* CaTiF5 (C2/c), Pb substituting for Ti, 16.7% Pb: DFT (PBEsol) calculated largest Eg near the Fermi energy 2.769 eV, calculated occupied-unoccupied gap 0.000 eV
* Na2Li2SrP2 (R-3m), Ni(Li), 1 of 14 replaced: r2SCAN+rVV10 total spin moment ms of the cell 1 μ_B, largest atomic spin magnetic moment 0.713 μ_B
* Pt3Sn4 (R-3m), Pb(Sn) (7-fold site), x_Pb = 6.25%: BEEF-vdW N(E) within ~0.4 eV of EF 0.372 states/eV per atom
* BaCa2P2 (P-3m1), (10-11) surface, 14.5 Å film: HSE06 hybrid DFT E_vac − E_VBM 3.63 eV
* Ag2HgO4 (I41/a), Cd(Ag), 1 of 8 replaced: HSE06 hybrid DFT unit-cell edge length a 6.071 Å, length of lattice vector c 9.853 Å, average bond length at the dopant site (4 nearest neighbors) 2.135 Å, volume change per atom 1.262 %
* HgGeTe (P3m1), neutral v(Ge), pure-element reservoirs, 27-atom supercell: PET-OMAD-S (machine-learned potential) defect formation enthalpy ΔHf 0.54 eV
* Mg8SiGe3 (Pm-3m), neutral Mg vacancy, 24-atom cell, from the pure elements: HSE06 hybrid DFT (remark: doubtful: it includes the strain energy of another functional's geometry) defect formation enthalpy ΔHf 2.27 eV
* Mo2RuTe4 (P-1), (100) surface plane, thickness t = 13.8 Å: HSE06 hybrid DFT calculated minimum vertical band gap 0.639 eV
* TaW3S8 (Imm2), As(S) (site 4 of 4), 1 of 16 replaced: rMS-RPBEl (remark: doubtful: it includes the strain energy of another functional's geometry) substitution energy E_sub 1.85 eV
* Co2Pd2Ni3 (Imm2), (110) surface plane, thickness t = 10.4 Å: r2SCAN meta-GGA E_surf 1.78 J m⁻²
* HfNb2Mo3 (P4/mmm), Sc substituting for Nb, 1 in 8: SevenNet-0 (machine-learned potential) substitution energy E_sub 0.25 eV
* CuIrS2 (R-3m), (11-20) surface plane, thickness t = 10.7 Å: HSE06 hybrid DFT calculated minimum vertical band gap 1.230 eV
* VMnFeAl (F-43m): PBEsol+DMFT calculated band gap 0.00 eV
* CuIn2AsS2 (I-4m2), (100) surface plane, thickness t = 4.1 Å: r2SCAN meta-GGA E_surf 0.42 J m⁻²
* Ca3Al2O6 (I4/mmm), (101) surface plane, thickness t = 3.6 Å: r2SCAN+D4 E_vac − E_VBM 5.73 eV
* Hf2MoRu (P4/mmm): r2SCAN meta-GGA calculated band gap 0.00 eV
* ZrVO4 (C2/m), F(O) (site 2 of 4), x_F = 6.25%: HSE06 hybrid DFT calculated largest Eg near the Fermi energy 2.670 eV, calculated occupied-unoccupied gap 2.670 eV, total spin moment ms of the cell 5 μ_B, largest atomic spin magnetic moment 1.623 μ_B
* RhPd4 (R-3m), (10-11) surface plane, thickness t = 4.7 Å: DFT (PBEsol) work function 5.22 eV
* SrCaPb (Pnma), Ga(Pb), 1 of 8 replaced: DFT-LDA (remark: doubtful: the moment doesn't fit the electron count, so bands are partly filled on this k-mesh) total spin moment ms of the cell 0.561 μ_B, largest atomic spin magnetic moment 0.193 μ_B
* UCuAs2 (P4/nmm), Ag(Cu), 1 of 8 replaced: BEEF-vdW (remark: doubtful: it includes the strain energy of another functional's geometry) substitution energy E_sub 0.48 eV
* C14 Laves phase TmRe2, Mn(Re) (6-fold site), 1 of 24 replaced: DFT (PBEsol) substitution energy E_sub 0.47 eV
* EuFCl (P4/nmm), (100) surface plane, thickness t = 4.0 Å: HSE06 hybrid DFT largest atomic spin magnetic moment 6.728 μ_B
* Sn5Ge9 (Imm2), As substituting for Ge (site 7 of 9), 1 in 18: vdW-DF3-opt1 N(E) within ~0.4 eV of EF 0.174 states/eV per atom
* Sr2Zn2Sb2O (P63/mmc): HSE06 hybrid DFT calculated largest Eg near the Fermi energy 1.136 eV, calculated occupied-unoccupied gap 1.136 eV